Calculated properties

compound	symmetry	system	functional	remark	result
Mg<sub>4</sub>TaNbN<sub>6</sub>	Cm	-	PBEsol	-	minimum optical phonon frequency ω<sub>min</sub> at the Γ point (imaginary modes negative) 151.6 1/cm; mean high-frequency relative permittivity 5.531; zero-frequency electronic refractive index (directional average) 2.352
RuNiCuAl<sub>2</sub>	I4mm	-	PBEsol	-	minimum optical phonon frequency ω<sub>min</sub> at the Γ point (imaginary modes negative) 143.4 1/cm
SrMn<sub>2</sub>Sb<sub>2</sub>	P-3m1	under biaxial strain of -1% in the (0001) plane	r2SCAN	not the ground state; doubtful: it relaxed to a cell whose proportions differ from the given one's by over 8%	minimum optical phonon frequency ω<sub>min</sub> at the Γ point (imaginary modes negative) 63.43 1/cm
rhombohedral Sb	R-3m	+3.38% shear strain between [1-100] and [0001]	LDA	-	minimum optical phonon frequency ω<sub>min</sub> at the Γ point (imaginary modes negative) 93.55 1/cm